Ga₂AlBAs₄ (I-42m) was studied in GFN1-xTB (tight binding), where its mean atomic volume equals 20.2 Å3/atom.